Computed values

initially unpassivated tungsten (110) surface with nitrogen adsorbed to an areal density of 10.6 atoms/nm², reaction N(g) → N(surface), 0.85 nm² cell / RPBE//r²SCAN+rVV10 (remark: r2SCAN+rVV10 missed its lab check; a rebuilt layer, which a real surface needn't reach) / mean reaction energy (from zero up to this coverage): -6.24 eV
monoclinic arsenic selenide [P2<sub>1</sub>/c, #14], Ni<sub>As</sub>, on the 4e site with 3 Se neighbours at a mean 2.42 Å, with the pure elements as reservoirs / r²SCAN+rVV10 with HSE06 band edges (remark: not checked against measurements) / formation energy with Fermi level in mid gap: 0.62 eV / most stable charge with Fermi level in mid gap: -1 e
otherwise hydrogen-terminated diamond(110), reaction H(g) + F* → HF(g) (abstraction by a radical) at a surface C atom, a neighbouring C bears H, 1.07 nm² cell / r²SCAN+rVV10 / Bader charge of the reacting C atom at the transition state: 0.14 e / Bader charge of the reacting F atom at the transition state: -0.61 e / Bader charge of the reacting H atom at the transition state: 0.10 e
reaction Ru(cymene)(chd)* → Ru(cyclo[C(C(CH3)2)CHCHC(CH3)CHCH])(chd)* + H* on Ru(0001) precovered with 7.5 O per nm², 1.59 nm² cell, chd: 1,3-cyclohexadiene, cymene: p-cymene / optB88-vdW//rev-vdW-DF2 (remark: the same calculation in rev-vdW-DF2 missed its lab check on clean surfaces' barriers; it binds differently on the clean surface) / energy of the transition state less that on the clean surface, both relative to the gas: 0.62 eV
reaction MoH2(cyclo[CCHCHCHCH])(Cp)* → MoH2(Cp)* + cyclo[CCHCHCHCH]* on Mo(110) / harmonic transition-state theory on rev-vdW-DF2 (remark: this method missed its lab check on barriers; an adsorbate's ring lies on the surface, and has nearly left its metal) / log10 of the forward rate constant in s⁻¹ (200 °C): 5.1 / log10 of the forward rate constant in s⁻¹ (300 °C): 6.5 / log10 of the forward rate constant in s⁻¹ (400 °C): 7.4
h-boron nitride, (H<sub>i</sub>–Mg<sub>B</sub>) defect complex, at the measured lattice, charge -1, spin 1/2, about Cs symmetry, nucleus: N with 3 B at 1.43 to 1.48 Å, 1.48 Å from the atom with the most spin, mean of 2 alike / r²SCAN on HSE06 geometries (remark: this charge is never the stable one) / quadrupole coupling eQVzz/h of ¹⁴N: -0.49 MHz / net spin on the atom (in its Voronoi cell): 0.043 electrons
cubic indium(III) oxide, (Zn<sub>In</sub>–Zn<sub>In</sub>) defect complex, charge -1, spin 1/2, on the In site with 6 O at a mean 2.18 Å and the In site with 6 O at a mean 2.19 Å, about C1 symmetry, nucleus: O with 3 In at 2.15 to 2.21 Å and 1 Zn at 2.25 Å, 2.53 Å from the atom with the most spin / r²SCAN on HSE06 geometries (remark: this charge is never the stable one) / quadrupole coupling eQVzz/h of ¹⁷O: -2.64 MHz / net spin on the atom (in its Voronoi cell): 0.202 electrons
monoclinic hafnia [P2<sub>1</sub>/c, #14], (V<sub>O</sub>–S<sub>O</sub>) defect complex, in its lowest form at each charge / r2SCAN (remark: its two charges lie on unlike sites or axes; not checked against measurements) / transition level above valence band (+1/0): 3.70 eV / pressure coefficient of the transition level's height above the valence band (+1/0): 0 meV/GPa / pressure coefficient of the transition level's depth below the conduction band (+1/0): 6 meV/GPa
InAs (F-43m) with Mn on 3.12% of the In sites (5.6×10²⁰ cm⁻³), periodic array of neutral dopants, at the undoped r2SCAN+rVV10 lattice, no spin-orbit coupling / TASK on r²SCAN geometries (remark: not checked against measurements) / share of the conduction band edge on Mn: 0.6 % / spin splitting of the conduction band edge (minority minus majority): 0.046 eV
α-aluminum oxide [R-3c, #167], Pt<sub>Al</sub>, net spin 1 μB at charge 0 and 2 μB at charge -1 / HSE06 + one-dimensional multiphonon theory (remark: other routes probably dominate; depends on where the coupling is taken; such values missed their lab check badly, and real capture can be far faster) / direct multiphonon capture cross-section at 300 K (electron capture at charge 0): 2.6e-20 cm² / direct multiphonon capture cross-section at 150 K (electron capture at charge 0): 1.4e-20 cm² / direct multiphonon capture cross-section at 450 K (electron capture at charge 0): 6.6e-20 cm² / direct multiphonon capture coefficient at 300 K (electron capture at charge 0): 4.9e-13 cm³/s / activation energy of the capture cross-section near 300 K (electron capture at charge 0): 0.05 eV
borosilicate glass with four B to 15 Si (modelled as Si30B8O72), reaction Si-O + HCl → Si-Cl + H-O of one molecule with one Si-O bond, at one 1.62 Å bond picked as typical, with the attacked Si bonded to 4 O, and the leaving O to 2 Si at an angle of 130° to the bond / r²SCAN+rVV10 (remark: barely checked against measurements; the glass is a bond-switching model; probably about 0.2 eV too low, to judge by coupled cluster on molecules; the highest of 2 saddles) / transition-state energy (relative to the free gas and the empty glass): 1.50 eV / activation barrier (from the molecule's lowest state beside the bond): 0.90 eV
reaction NiH(tmeda)Cl* → Ni(tmeda)Cl* + H* on Al-terminated Ni2Al3(10-11), tmeda: tetramethylethylenediamine / r²SCAN+rVV10//rev-vdW-DF2 (remark: the same calculation in rev-vdW-DF2 missed its lab check) / activation barrier from the adsorbed reactant: 0.61 eV
rhombohedral LaAlO3 [R-3c], Hf on Al's site next to interstitial H, charge 0, C1 symmetry / HSE06 at r²SCAN's lattice / bond length H-Hf (at the defect): 1.886 Å
O vacancy near the interfaces of ZrO<sub>2</sub> over SiO<sub>2</sub> on Si(001), 1.0 Å into the amorphous ZrO2 from interface 3, the second interface of SiO2 with ZrO2, at a site bonded to 1 Si + 2 Zr, Fermi level at the VBM of Si, against O2 molecules / HSE06 (remark: one site in one model; not checked against measurements) / formation energy (charge 0): 5.89 eV
amorphous InGaZnO4 (cooled at 3 K/ps), O atom (neighbours In at 2.09 Å (which has 6 O), In at 2.10 Å (5 O), In at 2.11 Å (6 O)), defect-free, quenched sample 8, 1 eV broadening, energy scale calibrated to ZnO's measured peak / LAK with a full core hole on r²SCAN geometries (remark: not checked against measurements; a learned potential made the glass) / peak cross-section of the O K-edge absorption (1st of 3 peaks): 1.12 Mb / peak cross-section of the O K-edge absorption (2nd of 3 peaks): 0.83 Mb / peak cross-section of the O K-edge absorption (3rd of 3 peaks): 0.37 Mb
amorphous oxide with a metal composition of In:Ga:Zn = 1:4:1, O atom (bonded to 2 Ga and 1 Zn; 3.23 Å from the defect) at interstitial H (charge +1; as a hydroxyl; nearest metals Zn at 2.5 Å, Ga at 2.5 Å, Ga at 2.6 Å, Zn at 2.6 Å and Ga at 2.7 Å) / LAK on r²SCAN geometries (remark: such values missed their lab check; a learned potential made the glass) / quadrupole coupling C_Q of ¹⁷O: -3.36 MHz